Q: What does r2SCAN+SOC give for the (11-20) surface of WMo3Ru4 in P-6m2, #187 (4.1 Å film) (remark: doubtful: it includes the strain energy of another functional's geometry)?
A: The surface energy is 2.81 J/m2.

Task: estimate the MACE-MPA-0 (machine-learned potential) result for the (110) surface of In2BiO5 in C2/c, #15 (10.0 Å film) (remark: doubtful: the cells may differ in a second way, such as a distortion that only some of them made, so their differences needn't come from the stated change).
Answer: surface energy 1.01 J/m2

Q: What does GGA-PBEsol give for the (110) surface of Nb2FePd in P4/mmm (6.0 Å film)?
A: The surface energy is 2.34 J/m2.

Task: estimate the MS-B86bl result for the (010) surface of InAl4As3Sb2 in Cm (4.2 Å film) (remark: doubtful: it includes the strain energy of another functional's geometry).
Answer: surface energy 0.46 J/m2

Task: estimate the r²SCAN result for the (010) surface of TaW2B4 in Immm (8.0 Å film).
Answer: surface energy 3.48 J/m2

Task: estimate the HSE result for the (110) surface of Zr4Co in Ibam (10.9 Å film) (remark: doubtful: it includes the strain energy of another functional's geometry).
Answer: surface energy 1.28 J/m2

Q: What does GGA-PBEsol give for the (110) surface of Hf2MnRh in P4/mmm, #123 (11.2 Å film)?
A: The surface energy is 2.39 J/m2.

Task: estimate the MS1 result for the (100) surface of In3B2PAs4 in Imm2 (7.6 Å film) (remark: doubtful: it includes the strain energy of another functional's geometry).
Answer: surface energy 0.34 J/m2